Q: What does r2SCAN meta-GGA give for monoclinic sodium gallium chloride (Na4GaCl5) [C2/m, #12]?
A: The average Na Bader charge is 0.88 e, the average Ga Bader charge is 0.72 e and the average Cl Bader charge is -0.85 e.